EuSn₂P₂ (R-3m, no. 166)
functional: r2SCAN+rVV10
density of electronic states at ε_F: 0.11 per eV per atom

SrAuGe (P-6m2, no. 187)
functional: r2SCAN
Sr 4d projected DOS at the Fermi level (states/eV per Sr atom): 0.33
Au 5d projected DOS at the Fermi level (states/eV per Au atom): 0.13
Ge 4s projected DOS at the Fermi level (states/eV per Ge atom): 0.024
Ge 4p projected DOS at the Fermi level (states/eV per Ge atom): 0.84

NiRuZnGa (Pmmm, no. 47)
functional: r2SCAN
nearest-neighbour bond length d(Ni–Zn): 2.53 angstrom
nearest-neighbour bond length d(Ru–Ga): 2.53 angstrom

Mn₁₃Al₄Sb₂Si₂O₂₈ (C2/m, no. 12)
functional: r2SCAN+U shifted to the HSE06 gap
n(589 nm, E ⊥ ab): 1.86
RI at 589 nm (along b): 1.89
real part of the refractive index for E ∥ a at 589 nm: 1.89
lab value: refractive index = 1.92 (katoptrite, single crystal, at 589 nm, least principal value)

CsTlAg₂Br₄ (I222, no. 23)
functional: r2SCAN+rVV10
cell volume per atom: 33.5 Å3/atom

Zr₃Fe₈Al (R3m, no. 160)
functional: r2SCAN
magnetisation μ_0M: 1.01 T
Fermi-level spin polarization: 11 %

SnSb₂F₈ (C2/m, no. 12)
functional: r2SCAN+rVV10
effective mass of holes in a direction inclined at 9° to [10−1]: 1.4 mₑ
m*_h,b: 6.1 mₑ
valence-band hole effective mass at an angle of 30° to the reciprocal axis c*: 13 mₑ

AmMo₂Si₂C (P4/mmm, no. 123)
functional: r2SCAN
formation enthalpy: -0.42 eV/atom